Computed values

[HSE] Mg₅BeNiO₈ in Immm (remark: doubtful): hole mass (harmonic mean over directions) = 1.756 m_e